First-principles data

GaAlN2 [P4/mmm], +2.4% biaxial strain in the (001) plane, other dimensions held by DFT (PBEsol) -> ΔE vs. the undeformed cell 16.58 meV per atom, half-trace of the in-plane stress tensor (compression negative) 11.82 GPa